formula, space group, case, theory, result
ScTi, "Pmma, #51", -, PBEsol+DMFT, largest lasting moment of a d shell in the paramagnet 0.273 μB; largest instantaneous moment of a d shell 1.712 μB; mass enhancement of the quasiparticles 1.178
AlRh2Sc, "Fm-3m, #225", -, PBEsol+DMFT, largest lasting moment of a d shell in the paramagnet 0.000 μB; largest instantaneous moment of a d shell 1.168 μB; mass enhancement of the quasiparticles 1.033
HfN3NbTi, "I4mm, #107", -, PBEsol+DMFT, largest lasting moment of a d shell in the paramagnet 0.103 μB; largest instantaneous moment of a d shell 1.602 μB; mass enhancement of the quasiparticles 1.142
CaNbO3, "R3c, #161", -, PBEsol+DMFT, largest lasting moment of a d shell in the paramagnet 0.232 μB; largest instantaneous moment of a d shell 1.498 μB; mass enhancement of the quasiparticles 1.290
IrMo2Ni, "Pmmm, #47", -, PBEsol+DMFT, largest lasting moment of a d shell in the paramagnet 0.117 μB; largest instantaneous moment of a d shell 1.756 μB; mass enhancement of the quasiparticles 1.215
CaCuO2, "C2/m, #12", at the lattice parameters of CaAuO2, PBEsol+DMFT, largest lasting moment of a d shell in the paramagnet 0.008 μB; largest instantaneous moment of a d shell 0.862 μB
Cu2NiRh, "Fm-3m, #225", at the lattice parameters of RhNiZn2, PBEsol+DMFT, largest lasting moment of a d shell in the paramagnet 0.554 μB; largest instantaneous moment of a d shell 1.161 μB; mass enhancement of the quasiparticles 2.050
S6SnTiZr, "P3m1, #156", -, PBEsol+DMFT, largest lasting moment of a d shell in the paramagnet 0.000 μB; largest instantaneous moment of a d shell 1.416 μB